DFT-r2SCAN gives WB4 (P63/mmc) an elongation of the equilibrium crystal habit of 1.37, an equilibrium crystal shape (ECS) flatness of 1, a largest {hkl} Wulff area fraction of 45 %, an average surface energy of the equilibrium crystal shape of 3.22 J/m2, a formation energy of a 5-nanometer particle of -0.028 eV per atom and a Wulff shape sphericity Ψ of 0.93. r²SCAN+rVV10 predicts that La5AsS4 (I4/mmm, No. 139) has an elongation of the equilibrium crystal habit of 1, an equilibrium crystal shape (ECS) flatness of 1.01, an average surface energy of the equilibrium crystal shape of 0.801 J/m2 and a formation energy of a 5-nanometer particle of -2.149 eV per atom. DFT-r2SCAN gives Y4BSe3 (Cmmm, No. 65) an elongation of the equilibrium crystal habit of 1.04, an equilibrium crystal shape (ECS) flatness of 1.024, a largest {hkl} Wulff area fraction of 67 %, an average surface energy of the equilibrium crystal shape of 0.72 J/m2, a formation energy of a 5-nanometer particle of -1.550 eV per atom and a Wulff shape sphericity Ψ of 0.81. DFT-r2SCAN gives BaSm2O4 (Pnma, No. 62) an elongation of the equilibrium crystal habit of 1.132, an equilibrium crystal shape (ECS) flatness of 1.11, a largest {hkl} Wulff area fraction of 24 %, an average surface energy of the equilibrium crystal shape of 1.01 J/m2, a formation energy of a 5-nanometer particle of -3.344 eV per atom and a Wulff shape sphericity Ψ of 0.93. DFT-r2SCAN gives Zr2Fe2Co15 (R-3m, No. 166) an elongation of the equilibrium crystal habit of 1.03, an equilibrium crystal shape (ECS) flatness of 1, a largest {hkl} Wulff area fraction of 20 %, an average surface energy of the equilibrium crystal shape of 2.39 J/m2, a formation energy of a 5-nanometer particle of 0.132 eV per atom and a Wulff shape sphericity Ψ of 0.97. DFT-r2SCAN gives Y2RhSi2 (C2/m, No. 12) an elongation of the equilibrium crystal habit of 1.2, an equilibrium crystal shape (ECS) flatness of 1.131, a largest {hkl} Wulff area fraction of 24 %, an average surface energy of the equilibrium crystal shape of 1.37 J/m2, a formation energy of a 5-nanometer particle of -0.817 eV per atom and a Wulff shape sphericity Ψ of 0.93. DFT-r2SCAN gives Zr9O2N4 (P-3c1, No. 165) an elongation of the equilibrium crystal habit of 1.11, an equilibrium crystal shape (ECS) flatness of 1, an average surface energy of the equilibrium crystal shape of 1.96 J/m2, a formation energy of a 5-nanometer particle of -1.613 eV per atom and a Wulff shape sphericity Ψ of 0.96. DFT-r2SCAN gives RhAs (Pnma, No. 62) an elongation of the equilibrium crystal habit of 1.11, an equilibrium crystal shape (ECS) flatness of 1.09, a largest {hkl} Wulff area fraction of 37 %, an average surface energy of the equilibrium crystal shape of 0.857 J/m2, a formation energy of a 5-nanometer particle of -0.415 eV per atom and a Wulff shape sphericity Ψ of 0.93. r²SCAN+rVV10 predicts that La2Ni2Zn (Immm) has an elongation of the equilibrium crystal habit of 1.11, an equilibrium crystal shape (ECS) flatness of 1.052, a largest {hkl} Wulff area fraction of 25 %, an average surface energy of the equilibrium crystal shape of 1.12 J/m2, a formation energy of a 5-nanometer particle of -0.138 eV per atom and a Wulff shape sphericity Ψ of 0.96. DFT-r2SCAN predicts that ScTiAs (P4/nmm, No. 129) has an elongation of the equilibrium crystal habit of 1, an equilibrium crystal shape (ECS) flatness of 1.179, a largest {hkl} Wulff area fraction of 38 %, an average surface energy of the equilibrium crystal shape of 1.44 J/m2, a formation energy of a 5-nanometer particle of -0.914 eV per atom and a Wulff shape sphericity Ψ of 0.93. DFT-r2SCAN gives ThCo2Ni3 (Cmmm) an elongation of the equilibrium crystal habit of 1.093, an equilibrium crystal shape (ECS) flatness of 1.01, a largest {hkl} Wulff area fraction of 22 %, an average surface energy of the equilibrium crystal shape of 2.06 J/m2, a formation energy of a 5-nanometer particle of -0.016 eV per atom and a Wulff shape sphericity Ψ of 0.97. DFT-r2SCAN gives ZrTi5N6 (C2/m, No. 12) an elongation of the equilibrium crystal habit of 1, an equilibrium crystal shape (ECS) flatness of 1.001, a largest {hkl} Wulff area fraction of 67 %, an average surface energy of the equilibrium crystal shape of 1.47 J/m2, a formation energy of a 5-nanometer particle of -1.770 eV per atom and a Wulff shape sphericity Ψ of 0.81.